Computed values

When HfZrGe2O8 [I-4] (+2% isotropic strain within the (001) plane) is calculated with DFT (PBE), the average electron effective mass is 0.83 m_e.
When CdB2I8 [P-3m1] is calculated with vdW-DF, the average electron effective mass is 0.71 m_e.
We ran LAK on YAlO3 (yttrium aluminum oxide) [Imma] (ε_[001] = -0.75%, uniaxial) and found that its average electron effective mass is 0.80 m_e.
When Bi2OSeCl2 [P-4m2] is calculated with DFT (PBEsol), the average electron effective mass is 0.28 m_e.
In experiments on SiO2 (amorphous), the electron mass is 0.5 m_e (film, tunnelling effective mass, thermally grown thin oxide, Fowler-Nordheim tunnelling). We ran r2SCAN+D4 on high quartz (SiO2) (-1% isotropic strain within the (11-20) plane) and found that its average electron effective mass is 0.53 m_e.
We ran LDA+U on Sn2SbTaO6 [Amm2] and found that its average electron effective mass is 0.42 m_e.
We ran DFT (PBE) on GeSi2 [C2/c] ((001) plane strained biaxially by -3.6%, remaining dimensions unchanged) (remark: doubtful: the gap is so narrow that the bands may be inverted) and found that its average electron effective mass is 0.25 m_e.
When Ba2ZrPbO6 (barium zirconium lead oxide) [Fm-3m] is calculated with PBE+rVV10L, the average electron effective mass is 0.37 m_e.
When Al4As3Sb [Cm] is calculated with DFT (r2SCAN), the average electron effective mass is 0.23 m_e.
When LaTaN2O [Fmmm] (ε_[010] = -1%, uniaxial) is calculated with DFT (r2SCAN), the average electron effective mass is 0.38 m_e.
When CdZn2Te3 (cadmium zinc telluride) [C222_1] is calculated with revPBE+D3, the average electron effective mass is 0.09 m_e.
We ran mBJ on Zr3GeO8 [Pmmm] and found that its average electron effective mass is 0.46 m_e.
We ran DFT (r2SCAN) on Ge2Bi2SeTe4 [Cm] (+2% isotropic strain within the (001) plane) (remark: doubtful: the k-points may have missed a band edge, or a crossing of bands) and found that its average electron effective mass is 0.10 m_e.
We ran DFT (PBEsol) on InAl4Sb5 (indium aluminum antimonide) [Cm] (remark: doubtful) and found that its average electron effective mass is 0.21 m_e.
When YScIn2N4 (yttrium scandium indium nitride) [Fmmm] is calculated with DFT (PBE), the average electron effective mass is 0.19 m_e.
We ran DFT (PBEsol) on Ga3Sc2AlPN5 [P3] (+4.5% isotropic strain within the (11-20) plane) and found that its average electron effective mass is 0.29 m_e.